| compound | case | method | remark | AR_↑ [fΩ m²] | specific resistance, ↓ spin channel only [fΩ m²] |
|---|---|---|---|---|---|
| Co at the Σ11 (113)[1-10] symmetric tilt grain boundary in fcc Rh | substituting for Rh, 2.78 solute atoms per nm² | LDA + Landauer transport | the same calculation in r2SCAN missed its lab check on pure metals' clean boundaries; what a magnetic solute adds depends strongly on the functional; may not be converged | 0.521 | 0.454 |
| Mn at the Σ3 (111)[1-10] symmetric tilt grain boundary (coherent twin) in fcc Cu | substituting for Cu, 3.01 solute atoms per nm² | LDA + Landauer transport | the same calculation in r2SCAN missed its lab check on pure metals' clean boundaries; the solute hardly binds there; the solute's site lies off the boundary plane; what a magnetic solute adds depends strongly on the functional; may not be converged | 0.136 | 0.744 |
| Mn at the (10-11)[1-210] symmetric tilt grain boundary in hcp Ru | substitutional at Ru site, 2.53 solute atoms/nm² | r2SCAN + Landauer transport | this method missed its lab check on pure metals' clean boundaries; the functionals differ widely on the added resistance; what a magnetic solute adds depends strongly on the functional; the functionals differ on the solute's moment; may not be converged | 0.775 | 0.988 |
| substitutional Mn on Ru sites at the Σ3 (111)[1-10] STGB in CsCl-structured RuAl | with 3.24 solute atoms per square nanometre | LDA + Landauer transport | the same calculation in r2SCAN missed its lab check on pure metals' clean boundaries; the functionals differ widely on the added resistance; what a magnetic solute adds depends strongly on the functional; may not be converged | 2.43 | 3.95 |